| Formula | Space group | System | Functional | Remark | Result |
|---|---|---|---|---|---|
| interstitial O in non-crystalline Ga-Zn oxide of metal ratio Ga:Zn = 1:5 | - | charge -2, as an oxide ion, with O bonded to Ga at 1.94 Å, Zn at 1.96 Å, Ga at 1.99 Å, Zn at 2.08 Å | r²SCAN | a learned potential made the glass | highest harmonic frequency from a partial Hessian of the defect atoms only 581 cm⁻¹; q_Bader of that O -1.33 e |
| centrosymmetric orthorhombic HfO2 (space group Pbcn) with 3.12% of the cations replaced by Si and 1.56% of the O sites left vacant without charge compensation | - | stress-free, one quasi-random Hf31SiO63 cell | HSE06 on r2SCAN+rVV10 geometries | not checked against measurements | calculated band gap (counting any defect levels) 3.3 eV |
| bare (110) face of tungsten | - | reaction MoO2Cl2 → MoO2Cl* + Cl* at a full inhibitor layer of butanethiol (bound by BuSH → C4H9* + S* + ½ H2; 2.7 per nm²), less one molecule per cell,, 1.48 nm² cell | r2SCAN+rVV10 | not checked against measurements | ΔEr for forming the adsorbed products from the non-interacting reactants -4.67 eV |
| diamond cubic silicon | - | Ag_{Si}-H_{i} associate, net spin 2 μB at charge 0 and 1 μB at charge -1 | HSE06 + one-dimensional multiphonon theory | the spin is unsure; from an extrapolated curve; such values missed their lab check badly, and real capture can be far faster | electron-capture cross section of the 0 charge state at room temperature, direct multiphonon process 1.3e-17 cm²; electron-capture cross section of the 0 charge state at 150 K, direct multiphonon process 6.4e-19 cm²; electron-capture cross section of the 0 charge state at 450 K, direct multiphonon process 5.5e-17 cm²; nonradiative electron capture coefficient at room temperature, direct multiphonon emission, for a center initially in charge state 0 2.7e-10 cm³/s; thermal activation energy of σn near 300 K, electron capture at q = 0 0.10 eV |
| low-density a-InGaZnO4 model with ρ = 4.75 g·cm⁻³ | - | Zn atom (bonded to 4 O at 1.93 to 2.10 Å), defect-free, quenched sample 8 | r2SCAN with semicore states | such values missed their lab check; a learned potential made the glass | ⁶⁷Zn quadrupolar coupling constant C_Q 28.7 MHz |
| *SiHF3 → *SiF3 + *H on Mo5Si3(110) (Si-terminated) | - | - | harmonic transition-state theory on r2SCAN+rVV10//rev-vdW-DF2 | the same calculation in rev-vdW-DF2 missed its lab check on barriers; the saddle is mainly another motion than the bond's breaking | log10 k_fwd (s⁻¹) at 200 °C 10.4; log10 k_fwd (s⁻¹) at 300 °C 10.6; log10 k_fwd (s⁻¹) at 400 °C 10.8; 300 °C reverse rate constant per site at unit coverages, log10(k/s⁻¹) 1.4; log10 of the reactive sticking coefficient at 300 °C -2.4 |
| P21/c Hf0.5Zr0.5O2 co-doped with 6.25% La and 6.25% Al on the cation sublattice, charge-compensated by vacancies on 3.12% of O sites | - | stress-free, one quasi-random Hf14Zr14La2Al2O62 cell | r2SCAN+rVV10 | - | effective number of nearest neighbors of Al 4.6; d_mean(Al), bond length 1.895 angstrom; effective number of nearest neighbors of O 3.2; d_mean(O), bond length 2.118 angstrom |
| indium zinc oxide (amorphous, 1 In per 1 Zn) | - | O atom (bonded to 1 In and 3 Zn; 3.57 Å from the defect) at an O vacancy holding one H (charge +1; as H on metal; the missing O was bonded to 1 In and 3 Zn; nearest metals Zn at 1.9 Å, Zn at 2.0 Å, Zn at 2.2 Å, In at 2.4 Å and Zn at 3.0 Å) | r²SCAN | such values missed their lab check; a learned potential made the glass; the sign means little, as η is near 1 | C_Q (e²qQ/h) of ¹⁷O -2.93 MHz; EFG asymmetry parameter η 0.93 |
| scandium trialuminide | Pm-3m, cubic | freestanding 0.94-nm-thick (111)-oriented thin film, 4 atomic layers, 300 K, current along [1-21] | RPBE on rescaled r2SCAN geometries | not checked against measurements | ballistic Landauer conductance per width 6.15 G₀/nm; ballistic conductance per unit cross-sectional area 0.499 ×10¹⁵ S/m²; area-normalized ballistic conductance relative to bulk 0.897; σ/σ_bulk (same constant τ) 0.443 |
| isolated neutral N–V atom pair | - | lowest electronic state found, spin-unrestricted | scalar-relativistic MP2 | unlike r2SCAN's | net number of unpaired electrons at 0.45 Å 0.00; net number of unpaired electrons at 0.5 Å 0.00; net number of unpaired electrons at 1.4 Å 0.00 |
| a-HfO2 (6.7 OH/nm²) | - | Hf atom (bonded to 4 Cl, and to 2 O of the surface) of intact adsorbed HfCl4, coverage 0.84 per nm² | r2SCAN+rVV10 | one small patch, and a learned potential made the glass | distance from Hf to its nearest bonded Cl neighbour 2.37 angstrom; largest bond length d(Hf–Cl) 2.51 angstrom; d_min(Hf_ads–O_surf) 2.13 angstrom; largest Hf(adsorbate)–O(surface) bond distance 2.15 angstrom; height above the topmost non-hydrogen atom of the adsorbate-free surface 0.4 angstrom |
| CNH2(a) → NH2(a) + C(a), TaSi2(10-12), Si termination | - | - | r2SCAN+rVV10//rev-vdW-DF2 | the same calculation in rev-vdW-DF2 missed its lab check; the surface itself rearranges | barrier height from the adsorbed reactant to the transition state 1.20 eV |